Simulation summary

* FeRhNi2 intermetallic (P4/mmm), neutral V_Rh, 32-atom cell, from the pure elements: PBEsol E_form 1.94 eV
* Sr6TeS4Se (C2/m): BEEF-vdW (remark: doubtful: it includes the strain energy of another functional's geometry) formation energy from the elements -2.15 eV/atom